formula & space group & method & remark & lowest zone-centre optic mode frequency (negative when imaginary) [cm^-1] \\
\hline
ordered W₀.₂₅Mo₀.₇₅S₂ & Pmm2, orthorhombic & GFN1-xTB (tight binding) & doubtful: it relaxed to a cell whose proportions differ from the given one's by over 8% & 21.63 \\
KLaRu₂O₆ & P4/mmm, tetragonal & SevenNet-0 (machine-learned potential) & - & 67.75 \\